DFT results

Al2GeTe2 in P-3m1, Te vacancy
functional: r²SCAN+rVV10, against HSE06's band edges
defect acceptor level above the valence band edge: 0.59 eV
deepest defect transition level, from the nearer of the VBM and CBM: 0.59 eV

O$_3$RhSc in Ibca, orthorhombic, Mg atom occupying a Sc lattice site
functional: r²SCAN, against HSE06's band edges
defect acceptor level above the valence band edge: 0.44 eV
deepest defect transition level, from the nearer of the VBM and CBM: 0.44 eV

Rb$_{12}$S$_{24}$SnZn$_{17}$ in C2, monoclinic, Li atom occupying a Zn lattice site
functional: r²SCAN, against HSE06's band edges
defect acceptor level above the valence band edge: 1.23 eV
deepest defect transition level, from the nearer of the VBM and CBM: 1.23 eV

Mo$_3$O$_{12}$Sc$_2$ in Ia$\bar{3}$d, cubic, interstitial H atom
functional: r²SCAN, against HSE06's band edges
defect acceptor level above the valence band edge: 4.78 eV
H⁺ interstitial formation energy at the top of the valence band (chemical potential from H$_2$ gas): -2.62 eV

CsDyMgSe$_3$ in Cmcm, orthorhombic, Li atom occupying a Mg lattice site
functional: r²SCAN, against HSE06's band edges
remark: 4f levels left out
defect acceptor level above the valence band edge: 0.80 eV
deepest defect transition level, from the nearer of the VBM and CBM: 0.80 eV

Hg$_3$O$_8$Si$_4$ in R$\bar{3}$m, rhombohedral, interstitial H atom
functional: a hydrogen-like model (on r²SCAN+rVV10's band mass)
remark: a hydrogen-like estimate
defect acceptor level above the valence band edge: 0.09 eV
deepest defect transition level, from the nearer of the VBM and CBM: 0.09 eV

AgIn(CO3)2 in R-3, N on O's site
functional: r²SCAN, against HSE06's band edges
defect acceptor level above the valence band edge: 2.16 eV
depth of the deepest N level: 2.01 eV

γ-CuI in F$\bar{4}$3m, cubic, Te atom occupying an I lattice site
functional: r²SCAN, against HSE06's band edges
defect acceptor level above the valence band edge: 0.33 eV
deepest defect transition level, from the nearer of the VBM and CBM: 0.33 eV
acceptor-related emission peak energy: 2.28 eV
classical energy barrier to non-radiative capture at the defect: 22.46 eV